SnF3 (space group C2/c) was studied in DFT-r2SCAN, where its splitting of the top two valence bands equals 0.00 eV. Within DFT-r2SCAN, Ag2Au3Ga2 (space group C2/m) is found to have an imaginary part of the interband dielectric function at 0.5 eV of 67, an imaginary part of the interband dielectric function at 0.75 eV of 54, an imaginary part of the interband dielectric function at 1 eV of 47, an imaginary part of the interband dielectric function at 1.25 eV of 39, an imaginary part of the interband dielectric function at 1.5 eV of 31 and an imaginary part of the interband dielectric function at 2 eV of 18. tetragonal Ca8As5S (space group #82) was studied in r²SCAN+rVV10, where its imaginary part of the interband dielectric function at 0.5 eV equals 17, its imaginary part of the interband dielectric function at 0.75 eV equals 4.8, its imaginary part of the interband dielectric function at 1 eV equals 3.1, its imaginary part of the interband dielectric function at 1.25 eV equals 1.9, its imaginary part of the interband dielectric function at 1.5 eV equals 0.68 and its imaginary part of the interband dielectric function at 2 eV equals 0.13. orthorhombic CuInZrTeSe2 (space group #63) was studied in r²SCAN+rVV10, where its imaginary part of the interband dielectric function at 0.5 eV equals 3.6, its imaginary part of the interband dielectric function at 0.75 eV equals 3.9, its imaginary part of the interband dielectric function at 1 eV equals 5.0, its imaginary part of the interband dielectric function at 1.25 eV equals 4.7, its imaginary part of the interband dielectric function at 1.5 eV equals 6.7 and its imaginary part of the interband dielectric function at 2 eV equals 17. Within DFT-r2SCAN, monoclinic Ba8PtAg2In intermetallic (space group #10) is found to have a DOS(EF) (with SOC) of 0.95 per eV per atom. Within DFT-r2SCAN, orthorhombic Rb2HPO3 (space group #62) is found to have an effective electron mass in the a direction of 1.1 m_0, an electron effective mass along b of 1.8 m_0 and a conduction-band effective mass along c of 2.6 m_0. KMgInCl4 (space group P21/m) was studied in r²SCAN+rVV10, where its splitting of the top two valence bands equals 0.00 eV. Within r²SCAN+rVV10, orthorhombic C2H6MgO6 (space group #61) is found to have an elastic stiffness C11 of 41.2 GPa, an elastic stiffness C12 of 22.0 GPa, an elastic stiffness C13 of 25.2 GPa, an elastic stiffness C22 of 104 GPa, an elastic stiffness C23 of 61.0 GPa and an elastic stiffness C33 of 91.2 GPa.